First-principles data

| compound | system | method | remark | energetically favored charge state with EF at the VBM of germanium [e] | most stable charge state for a Fermi level at the Ge conduction-band edge [e] |
|---|---|---|---|---|---|
| V_Ge close to the interface between pseudomorphic Ge and Si(001) | Ge side of interface 1, 3.6 Å in, site bound to 4 Ge | HSE06 | one site in one model; shallow levels aren't counted | 0.00 | -2 |
| a Ge dangling bond (backed by three Ge) with B in place of the Ge near the interface of Al2O3 on Ge(001) | 0.5 Å into the Ge from interface 2, the lower (001) face of Ge against Al2O3 | HISS | one site in one model; shallow levels aren't counted | 0.00 | -1 |